Simulation summary

According to DFT-r2SCAN, tetragonal AlWMoTi3 (I4/mmm) has a lowest optical phonon at the zone centre (negative if imaginary) of 82.21 cm⁻¹.